## 4H-SiC, diffusion of C-site O via C vacancies, path: the lowest for long-range travel within one plane, charge 0
DFT-r2SCAN results
remark: a rival form or path lies close; not checked against measurements
volume of migration, defined as +∂E$_{m}$/∂p: 2.2 Å^3
dE_m/dε for in-plane biaxial strain, (001) plane (ε > 0 in tension): -121 meV/%
lowest (signed) strain coefficient of the migration energy among orientations, under uniaxial tension along [100]: -159 meV/%
(∂E$_{m}$/∂ε)_max over orientations, uniaxial stress along [100], tension positive: 16 meV/%

## θ-Al$_{2}$O$_{3}$, diffusion of Al-site Si via Al vacancies, path: the lowest for long-range travel along one line, charge -2
DFT-PBEsol results
remark: a rival form or path lies close; not checked against measurements
volume of migration, defined as +∂E$_{m}$/∂p: -1.0 Å^3
dE_m/dε for in-plane biaxial strain, (001) plane (ε > 0 in tension): -61 meV/%
strain sensitivity of the diffusion (migration) barrier, ∂E$_{m}$/∂ε, uniaxial stress along [100], tension positive: 116 meV/%